cubic NiPd₃Zn₄As₄ (No. 215) by DFT-PBEsol → electronic density of states near the Fermi level (within about 0.4 eV) 0.322 states/eV per atom, maximum phonon frequency at Γ (simulation cell) 234.9 1/cm
hexagonal Co₃Ir (No. 187) by DFT-PBEsol → electronic density of states near the Fermi level (within about 0.4 eV) 1.184 states/eV per atom, spin polarisation near the Fermi level -12.46 %, maximum phonon frequency at Γ (simulation cell) 296.4 1/cm, maximum local spin moment 1.704 μ_B
monoclinic TaPd₅ (No. 10) by vdW-DF-cx → electronic density of states near the Fermi level (within about 0.4 eV) 0.518 states/eV per atom
monoclinic Cr₁₀MnCu (No. 12) by AM05 → electronic density of states near the Fermi level (within about 0.4 eV) 1.290 states/eV per atom, maximum local spin moment 0.001 μ_B
VZn2Al (C2/m) by AM05 → electronic density of states near the Fermi level (within about 0.4 eV) 0.423 states/eV per atom
BaVNiSb2 (I-4m2) by vdW-DF → electronic density of states near the Fermi level (within about 0.4 eV) 0.690 states/eV per atom, spin polarisation near the Fermi level 31.74 %, maximum local spin moment 1.816 μ_B
monoclinic Sn₅GeSi₃C₃ (No. 8), +1% equibiaxial strain in (010) by DFT (LDA) → electronic density of states near the Fermi level (within about 0.4 eV) 0.103 states/eV per atom, E_strained − E_unstrained 2.584 meV/atom, ⟨σ∥⟩ (tension positive) 2.059 GPa
orthorhombic In₇N₃As₃Sb (No. 44), [001] axis strained uniaxially by -1.6% by DFT-HSE06 → electronic density of states near the Fermi level (within about 0.4 eV) 0.081 states/eV per atom, E_strained − E_unstrained 0.819 meV/atom, σ_uniaxial (tensile > 0) -0.498 GPa
triclinic PbTiSe₃ (No. 2) by AM05 → electronic density of states near the Fermi level (within about 0.4 eV) 0.326 states/eV per atom
Hf3SnSe5Te3 (P3m1) by rev-vdW-DF2 → electronic density of states near the Fermi level (within about 0.4 eV) 0.221 states/eV per atom
Hf2V (P4/nmm) by DFT-HSE06 → electronic density of states near the Fermi level (within about 0.4 eV) 0.786 states/eV per atom
Hf3SnSe8 (P-3m1) by DFT (LDA) → electronic density of states near the Fermi level (within about 0.4 eV) 0.222 states/eV per atom, E_mix (ref. SnSe₂ and HfSe₂, both P3̄m1) 46.93 meV/atom